{"compound": "ScHfAg", "space_group": "C2/m, monoclinic", "method": "r2SCAN", "V/N [Å³/atom]": 20.8}
{"compound": "Ti6ZnAs2", "space_group": "P-62m", "method": "r2SCAN", "V/N [Å³/atom]": 16.0}